First-principles data

We ran SCAN on Au2Ge in Fm-3m and found that its E<sub>f</sub> is 0.0 eV atom⁻¹.